Calculated properties

compound & system & theory & remark & isotropic ¹¹B hyperfine coupling constant [MHz] & ¹¹B anisotropic hyperfine constant b (A∥ = a + 2b) [MHz] \\
\hline
h-boron nitride & C at the N position complexed with a B-on-N antisite, at the measured lattice, charge 0, spin 1/2, about C1 symmetry, nucleus: B with 1 N at 1.38 Å, 1 C at 1.50 Å and 1 B at 1.59 Å, 1.59 Å from the atom with the most spin & r2SCAN on HSE06 geometries & in a test radical the isotropic part was over 25% off the all-electron value & 19.5 & 10.5 \\